Computed values

## zinc-blende gallium phosphide, cobalt interstitial defect (Co_i)
DD-RSH-CAM results
remark: a lower state may be missing; a further charge may be stable; this method missed its lab check
max. stable charge state q: 2 e
lowest thermodynamically stable charge state: 0.00 e

## As2Se3 in C2/m, interstitial H
HSE06 results
remark: a lower state may be missing; this method missed its lab check
max. stable charge state q: 1 e
lowest thermodynamically stable charge state: -1 e

## B-tantalum pentoxide, bromine-on-oxygen substitution (Br_O), Wyckoff position 4e, coordinated by 2 Ta at 1.91 Å on average
DD-RSH-CAM results
remark: a further charge may be stable; this method missed its lab check
max. stable charge state q: 3 e
lowest thermodynamically stable charge state: 0.00 e

## wurtzite CdSe in P63mc, interstitial Mg
DD-RSH-CAM results
remark: a further charge may be stable; a lower state may be missing; this method missed its lab check
max. stable charge state q: 2 e
lowest thermodynamically stable charge state: 0.00 e

## tetragonal GeSi3 in P-4m2, tetragonal, nickel-on-silicon substitution (Ni_Si), chemically ordered alloy, 1c position with a first shell of 4 Si at a mean radius of 2.36 Å
DD-RSH-CAM results
remark: a further charge may be stable; this method missed its lab check
max. stable charge state q: 0.00 e

## zinc-blende ZnSe in F-43m, Zr on Zn's site
r²SCAN with HSE06 band edges results
remark: a further charge may be stable
max. stable charge state q: 2 e
lowest thermodynamically stable charge state: 0.00 e

## InAl7N8 in Cm, Mo on In's site, an ordered alloy
HSE06 results
max. stable charge state q: 3 e
lowest thermodynamically stable charge state: -1 e

## bixbyite indium oxide, beryllium-on-indium substitution (Be_In), at the 24d position, 6 × O at ⟨d⟩ = 2.19 Å
r²SCAN with HSE06 band edges results
remark: a further charge may be stable; this method missed its lab check
max. stable charge state q: 3 e
lowest thermodynamically stable charge state: -1 e

## alpha-tin monoxide in P4/nmm, tetragonal, copper interstitial defect (Cu_i)
r²SCAN+rVV10 with HSE06 band edges results
remark: a lower state may be missing; this method missed its lab check
max. stable charge state q: 1 e
lowest thermodynamically stable charge state: 0.00 e

## triclinic HfZrO4 (HZO) in P-1, triclinic, carbon-on-oxygen substitution (C_O), chemically ordered alloy, 2i lattice site, neighbour shell of 1 Hf, 2 Zr and 1 O with mean radius 2.20 Å
r²SCAN with HSE06 band edges results
remark: a further charge may be stable
max. stable charge state q: 6 e
lowest thermodynamically stable charge state: -2 e

## beta-gallium oxide in C2/m, monoclinic, chromium interstitial defect (Cr_i)
HSE06 results
remark: a lower state may be missing; a further charge may be stable; this method missed its lab check
max. stable charge state q: 4 e
lowest thermodynamically stable charge state: 0.00 e

## monoclinic B4C (boron carbide) in Cm, monoclinic, tantalum interstitial defect (Ta_i)
DD-RSH-CAM results
remark: a lower state may be missing; a further charge may be stable; this method missed its lab check
max. stable charge state q: 3 e
lowest thermodynamically stable charge state: -3 e

## monoclinic Al7BN8 in Cm, monoclinic, tin-on-boron substitution (Sn_B), alloy with ordered site occupancies
HSE06 results
remark: this method missed its lab check
max. stable charge state q: 1 e
lowest thermodynamically stable charge state: -1 e

## 2H-molybdenum diselenide, niobium-on-molybdenum substitution (Nb_Mo)
r²SCAN+rVV10 with HSE06 band edges results
remark: a further charge may be stable; this method missed its lab check
max. stable charge state q: 0.00 e
lowest thermodynamically stable charge state: -1 e

## polar orthorhombic zirconia, rhodium-on-zirconium substitution (Rh_Zr)
HSE06 results
max. stable charge state q: 2 e
lowest thermodynamically stable charge state: -3 e

## S-substitutional P in freestanding ML 1T-SnS2
HSE06 results
upper limit of the stable charge-state range: 1 e
minimum stable charge state: -1 e

## tetragonal Zn2SnO4 (zinc orthostannate) in P4_122, tetragonal, germanium-on-zinc substitution (Ge_Zn), Wyckoff 4a site, 6-fold coordinated by O, mean neighbour distance 2.13 Å
DD-RSH-CAM results
remark: a further charge may be stable; a lower state may be missing
max. stable charge state q: 2 e
lowest thermodynamically stable charge state: 0.00 e

## tetragonal magnesium fluoride, hafnium-on-magnesium substitution (Hf_Mg)
DD-RSH-CAM results
max. stable charge state q: 2 e
lowest thermodynamically stable charge state: -2 e

## cubic Y2O3 in Ia-3, interstitial Cu
HSE06 results
remark: a lower state may be missing; the carriers may be the host's own; a charge may not be stable; a further charge may be stable; this method missed its lab check
max. stable charge state q: 3 e

## indium antimonide-I, zinc interstitial defect (Zn_i)
HSE06 results
remark: a lower state may be missing; a charge may not be stable; a further charge may be stable; this method missed its lab check
max. stable charge state q: 2 e

## monoclinic YAl3N4 in Cm, monoclinic, chromium-on-yttrium substitution (Cr_Y), alloy with ordered site occupancies
DD-RSH-CAM results
remark: a charge may not be stable; this method missed its lab check
max. stable charge state q: 2 e

## 2H-molybdenum disulfide in P6_3/mmc, hexagonal, phosphorus interstitial defect (P_i)
DD-RSH-CAM results
remark: a lower state may be missing; this method missed its lab check
max. stable charge state q: 0.00 e
lowest thermodynamically stable charge state: -1 e

## CuAu-ordered GaAlAs2, lithium-on-gallium substitution (Li_Ga), alloy with ordered site occupancies
r²SCAN with HSE06 band edges results
remark: a further charge may be stable
max. stable charge state q: 0.00 e
lowest thermodynamically stable charge state: -2 e

## monoclinic WO3 (tungsten trioxide) in P2_1/c, monoclinic, fluorine-on-oxygen substitution (F_O), Wyckoff position 4e, coordinated by 2 W at 1.91 Å on average
HSE06 results
remark: a further charge may be stable; this method missed its lab check
max. stable charge state q: 1 e
lowest thermodynamically stable charge state: 0.00 e